Calculated properties

According to PBEsol + harmonic transition-state theory on rescaled r2SCAN geometries and vibrations, helium hopping between interstitial positions in Ni2Si (Pnma, #62) (in the fastest direction, along [010], under 1 bar of He, as if the solution stayed dilute and no compound formed) (remark: not checked against measurements; an unconverged hop may be higher) has a log₁₀[Φ/(atoms m⁻¹ s⁻¹)] at 100 °C of -52.5, a log₁₀[Φ/(atoms m⁻¹ s⁻¹)] at 400 °C of -21.9 and a log₁₀[Φ/(atoms m⁻¹ s⁻¹)] at 800 °C of -7.6.